First-principles data

According to MACE-MPA-0 (machine-learned potential), a neutral Cr-site vacancy (V$_\text{Cr}$) in CrMoN$_{2}$ (space group No. 194) (32-atom cell, from the pure elements) has a defect formation energy of 0.48 eV. According to DFT (r2SCAN), a neutral Nb-site vacancy (V$_\text{Nb}$) in NbRu$_{2}$Al (space group No. 225) (32-atom cell, from the pure elements) has a defect formation energy of 5.13 eV. At the MACE-MPA-0 (machine-learned potential) level, a neutral Cu vacancy in Au3Cu (space group Pm-3m) (32-atom cell, Au-rich) shows a defect formation energy of 0.33 eV. At the DFT (r2SCAN) level, a neutral Hg-site vacancy (V$_\text{Hg}$) (site 2 of 3) in Cd$_{3}$Hg$_{3}$S$_{2}$Se$_{4}$ (space group No. 156) (36-atom cell, from the pure elements) shows a defect formation energy of 2.23 eV.